DFT results

When a shorted capacitor of tetragonal (P4mm) BaTiO3 (001) between TiN(001) electrodes (16 cation planes thick, ending in TiO2 below and BaO above, rock-salt TiN strained to fit the film, abrupt single-domain model, polarized toward the top interface, at the interface that the polarization points toward) is calculated with r2SCAN+rVV10 (remark: not checked against measurements; the electrode is strained by up to 6.1%), the areal density of contacts from the film's Ba to the electrode's Ti is 31.8 per nm², the shortest length of contacts from the film's Ba to the electrode's Ti is 3.11 Å, the mean length of contacts from the film's Ba to the electrode's Ti is 3.88 Å, the areal density of contacts from the film's Ba to the electrode's N is 25.4 per nm², the shortest length of contacts from the film's Ba to the electrode's N is 3.38 Å and the mean length of contacts from the film's Ba to the electrode's N is 3.40 Å.